Calculated properties

We ran HSE06 on r²SCAN geometries on an O atom (bonded to 1 In, 1 Ga and 1 Zn; 2.75 Å from the defect) at an O vacancy holding two H (charge +2; as one H on metal and a hydroxyl; the missing O was bonded to 2 In and 1 Zn; nearest metals In at 2.1 Å, In at 2.1 Å, Zn at 2.6 Å, Zn at 3.6 Å and Zn at 3.6 Å) in a-InGaZnO<sub>4</sub> at a low density of 5.53 g/cm³ (remark: such values missed their lab check; a learned potential made the glass) and found that its NQCC C_Q for ¹⁷O is 5.60 MHz.

We ran r2SCAN meta-GGA on an O atom (bonded to 1 In and 2 Ga at 1.78 to 2.15 Å) in amorphous In-Ga-Zn-O (In:Ga:Zn = 2:1:2) (undefected host, quenched structure no. 4) (remark: such values missed their lab check; a learned potential made the glass) and found that its NQCC C_Q for ¹⁷O is 4.41 MHz and its quadrupole asymmetry parameter η is 0.66.

We ran LAK on r²SCAN geometries on an O atom (bonded to 3 In and 1 Ga at 2.05 to 2.55 Å) in amorphous In-Ga-Zn-O (In:Ga:Zn = 3:1:1) (undefected host, quenched structure no. 2) (remark: such values missed their lab check; a learned potential made the glass) and found that its NQCC C_Q for ¹⁷O is -1.34 MHz.

We ran LAK on r²SCAN geometries on an O atom (of a hydroxyl; neighbours Zn at 2.09 Å (which has 4 O), In at 2.16 Å (6 O), Zn at 2.18 Å (6 O); H at 0.977 Å; 0.98 Å from the defect) at interstitial H (charge +1; as a hydroxyl; nearest metals Zn at 2.4 Å, Zn at 2.6 Å, In at 2.7 Å, In at 2.7 Å and In at 2.8 Å) in amorphous In-Ga-Zn-O (In:Ga:Zn = 2:2:1) (remark: such values missed their lab check; a learned potential made the glass) and found that its NQCC C_Q for ¹⁷O is -5.85 MHz and its quadrupole asymmetry parameter η is 0.50.

When an O atom (bonded to 1 In, 1 Ga and 2 Zn; 3.25 Å from the defect) at an O vacancy (charge 0; the missing O was bonded to 4 Zn; nearest metals Zn at 1.5 Å, Zn at 1.8 Å, Zn at 1.9 Å, Zn at 2.8 Å and Zn at 3.3 Å) in amorphous In-Ga-Zn-O (In:Ga:Zn = 1:1:4) is calculated with LAK on r²SCAN geometries (remark: such values missed their lab check; a learned potential made the glass), the NQCC C_Q for ¹⁷O is -2.62 MHz.

We ran LAK on r²SCAN geometries on an O atom (bonded to 1 Ga and 3 Zn at 1.87 to 2.12 Å) in amorphous In-Ga-Zn oxide (In:Ga:Zn = 1:3:2) (defect-free, quenched sample 4) (remark: such values missed their lab check; a learned potential made the glass) and found that its NQCC C_Q for ¹⁷O is 1.69 MHz.

We ran LAK on r²SCAN geometries on an O atom (bonded to 2 In and 1 Ga at 1.95 to 2.07 Å) in amorphous In-Ga-O with In:Ga = 1:1 (undefected host, quenched structure no. 1) (remark: such values missed their lab check; a learned potential made the glass) and found that its NQCC C_Q for ¹⁷O is 5.20 MHz.

We ran LAK on r²SCAN geometries on an O atom (bonded to 3 In; 3.16 Å from the defect) at an O vacancy (charge 0; the missing O was bonded to 3 In; nearest metals In at 1.9 Å, In at 2.5 Å, In at 2.5 Å, In at 3.1 Å and In at 3.3 Å) in amorphous In-Zn-O with In:Zn = 5:1 (remark: such values missed their lab check; a learned potential made the glass; it may ionize in a larger cell) and found that its NQCC C_Q for ¹⁷O is 3.68 MHz.

We ran HSE06 on r²SCAN geometries on an O atom (bonded to 2 In and 2 Zn; to 2 In and 1 Zn without the defect; 3.38 Å from the defect) at an O vacancy (charge +2; the missing O was bonded to 2 In, 1 Ga and 1 Zn; nearest metals In at 2.0 Å, Zn at 2.3 Å, Ga at 2.3 Å, In at 2.7 Å and In at 3.4 Å) in amorphous In-Ga-Zn-O (In:Ga:Zn = 4:2:3) (remark: such values missed their lab check; a learned potential made the glass; the structure isn't a minimum in HSE06) and found that its NQCC C_Q for ¹⁷O is 2.87 MHz.

We ran HSE06 on r²SCAN geometries on an O atom (bonded to 2 In and 2 Zn at 2.01 to 2.17 Å) in amorphous In-Ga-Zn-O (In:Ga:Zn = 5:1:6) (undefected host, quenched structure no. 1) (remark: such values missed their lab check; a learned potential made the glass) and found that its NQCC C_Q for ¹⁷O is 2.96 MHz.

When an O atom (neighbours Ga at 1.91 Å (which has 4 O), In at 2.18 Å (5 O), In at 2.29 Å (6 O), In at 2.36 Å (6 O); 3.76 Å from the defect) at an O vacancy (charge +2; the missing O was bonded to 2 In and 2 Ga; nearest metals In at 2.2 Å, Ga at 2.4 Å, In at 2.5 Å, Ga at 2.6 Å and Ga at 3.4 Å) in amorphous In-Ga oxide (In:Ga = 3:1) is calculated with HSE06 on r²SCAN geometries (remark: such values missed their lab check; a learned potential made the glass; includes a lasting rearrangement of the glass), the NQCC C_Q for ¹⁷O is 2.72 MHz and the quadrupole asymmetry parameter η is 0.63.

We ran LAK on r²SCAN geometries on an O atom (bonded to 4 In; 1.57 Å from the defect) at interstitial H (charge -1; as a hydroxyl; nearest metals In at 2.6 Å, In at 2.7 Å, In at 2.7 Å, In at 2.8 Å and In at 2.9 Å) in amorphous In-Ga-Zn-O (In:Ga:Zn = 10:1:1) (remark: such values missed their lab check; a learned potential made the glass; it may ionize in a larger cell; metals trap two of the electrons, and in HSE06 such forms are almost never as stable as charge +1) and found that its NQCC C_Q for ¹⁷O is -2.58 MHz.

When an O atom (bonded to 3 In; 3.72 Å from the defect) at an O vacancy holding two H (charge 0; as two H on metals; the missing O was bonded to 2 In and 1 Zn; nearest metals In at 2.0 Å, Zn at 2.3 Å, In at 2.4 Å, Ga at 2.8 Å and Ga at 3.4 Å) in amorphous In-Ga-Zn-O (In:Ga:Zn = 3:2:1) is calculated with r2SCAN meta-GGA (remark: such values missed their lab check; a learned potential made the glass), the NQCC C_Q for ¹⁷O is 5.00 MHz and the quadrupole asymmetry parameter η is 0.26.

When an O atom (bonded to 2 In and 2 Zn at 2.00 to 2.25 Å) in amorphous In-Zn-O with In:Zn = 1:1 (undefected host, quenched structure no. 4) is calculated with LAK on r²SCAN geometries (remark: such values missed their lab check; a learned potential made the glass), the NQCC C_Q for ¹⁷O is -1.00 MHz.

When an O atom (bonded to 2 Ga and 1 Zn; 3.44 Å from the defect) at an O vacancy holding one H (charge -1; as H on metal; the missing O was bonded to 1 In and 2 Zn; nearest metals Zn at 1.8 Å, In at 2.1 Å, Zn at 2.8 Å, Zn at 2.8 Å and Zn at 3.0 Å) in amorphous In-Ga-Zn oxide (In:Ga:Zn = 1:3:6) is calculated with HSE06 on r²SCAN geometries (remark: such values missed their lab check; a learned potential made the glass; it may ionize in a larger cell; metals trap two of the electrons, and in HSE06 such forms are almost never as stable as charge +1), the NQCC C_Q for ¹⁷O is 5.25 MHz.

We ran LAK on r²SCAN geometries on an O atom (bonded to 3 In; 3.09 Å from the defect) at an O vacancy holding one H (charge +1; as H on metal; the missing O was bonded to 3 In and 1 Zn; nearest metals Zn at 1.9 Å, In at 2.1 Å, In at 2.2 Å, In at 2.4 Å and In at 3.6 Å) in amorphous In-Ga-Zn-O (In:Ga:Zn = 4:1:1) (remark: such values missed their lab check; a learned potential made the glass) and found that its NQCC C_Q for ¹⁷O is 4.55 MHz.

We ran r2SCAN meta-GGA on an O atom (bonded to 2 In and 1 Ga; 2.57 Å from the defect) at an O vacancy holding two H (charge 0; as two H on metals; the missing O was bonded to 1 In and 2 Ga; nearest metals Ga at 1.8 Å, In at 2.1 Å, Ga at 2.5 Å, Zn at 3.3 Å and Ga at 3.4 Å) in amorphous In-Ga-Zn-O (In:Ga:Zn = 2:3:1) (remark: such values missed their lab check; a learned potential made the glass) and found that its NQCC C_Q for ¹⁷O is 5.04 MHz and its quadrupole asymmetry parameter η is 0.30.

When an O atom (bonded to 1 In, 2 Ga and 1 Zn; to 2 Ga and 1 Zn without the defect; 2.57 Å from the defect) at an O vacancy holding two H (charge 0; as two H on metals; the missing O was bonded to 1 Ga and 3 Zn; nearest metals Zn at 1.7 Å, Zn at 1.9 Å, Zn at 1.9 Å, Ga at 2.4 Å and In at 3.5 Å) in amorphous In-Ga-Zn oxide (In:Ga:Zn = 1:2:1) is calculated with r2SCAN meta-GGA (remark: such values missed their lab check; a learned potential made the glass; includes a lasting rearrangement of the glass), the NQCC C_Q for ¹⁷O is -3.26 MHz and the quadrupole asymmetry parameter η is 0.70.

We ran r²SCAN with semicore states on an O atom (bonded to 3 Ga at 1.81 to 2.04 Å) in amorphous Ga2O3 (defect-free, quenched sample 2) (remark: such values missed their lab check; a learned potential made the glass) and found that its NQCC C_Q for ¹⁷O is 5.00 MHz.

When an O atom (bonded to 2 In and 2 Zn; to 2 In and 1 Zn without the defect; 3.66 Å from the defect) at an O vacancy holding one H (charge +1; as H on metal; the missing O was bonded to 2 In and 2 Zn; nearest metals Zn at 1.8 Å, In at 2.1 Å, In at 2.5 Å, Zn at 2.6 Å and In at 3.1 Å) in amorphous In-Ga-Zn-O (In:Ga:Zn = 3:1:2) is calculated with r2SCAN meta-GGA (remark: such values missed their lab check; a learned potential made the glass), the NQCC C_Q for ¹⁷O is -3.12 MHz and the quadrupole asymmetry parameter η is 0.74.

We ran HSE06 on r²SCAN geometries on an O atom (bonded to 2 In and 2 Zn; 3.07 Å from the defect) at an O vacancy holding one H (charge -1; as H on metal; the missing O was bonded to 2 In and 2 Zn; nearest metals Zn at 1.9 Å, Zn at 2.0 Å, In at 2.2 Å, In at 2.4 Å and Zn at 3.3 Å) in amorphous In-Zn-O with In:Zn = 1:2 (remark: such values missed their lab check; a learned potential made the glass; it may ionize in a larger cell; metals trap two of the electrons, and in HSE06 such forms are almost never as stable as charge +1) and found that its NQCC C_Q for ¹⁷O is 2.02 MHz.

We ran HSE06 on r²SCAN geometries on an O atom (bonded to 2 In and 1 Zn at 1.98 to 2.12 Å) in amorphous In-Ga-Zn oxide (In:Ga:Zn = 5:1:3) (defect-free, quenched sample 4) (remark: such values missed their lab check; a learned potential made the glass) and found that its NQCC C_Q for ¹⁷O is 5.92 MHz.

When an O atom (bonded to 2 In, 1 Ga and 1 Zn at 1.91 to 2.53 Å) in amorphous In-Ga-Zn oxide (In:Ga:Zn = 2:1:1) (defect-free, quenched sample 1) is calculated with HSE06 on r²SCAN geometries (remark: such values missed their lab check; a learned potential made the glass), the NQCC C_Q for ¹⁷O is 4.60 MHz.

When an O atom (bonded to 2 In and 1 Zn; 2.84 Å from the defect) at an O vacancy (charge 0; the missing O was bonded to 2 In and 2 Zn; nearest metals Zn at 1.7 Å, In at 2.0 Å, In at 2.1 Å, Zn at 2.4 Å and In at 3.2 Å) in amorphous In-Ga-Zn-O (In:Ga:Zn = 1:1:2) is calculated with LAK on r²SCAN geometries (remark: such values missed their lab check; a learned potential made the glass), the NQCC C_Q for ¹⁷O is 3.74 MHz.